Compound  Case  Theory  Remark  Vertical trap level E_T − E_V(a-InGaZn4O7) for charge +1 → +2 [eV]  Franck-Condon relaxation energy in charge state +2 after the vertical transition from +1 [eV]  Total mass-weighted displacement, +2/+1 [amu^½ Å]
In interstitial near the amorphous Al2O3/amorphous InGaZn4O7 interface  on the a-InGaZn4O7 side, 0.7 Å from interface 2, bonds to O: 5 at charge +3, 5 at charge +1  HSE  one site in one model; one charge is only metastable; the glass itself may hold the carrier; includes a wider rearrangement of the stack; the defect moves or rebonds away from this site; this method missed its lab check; includes rebonding  1.46  1.10  5.8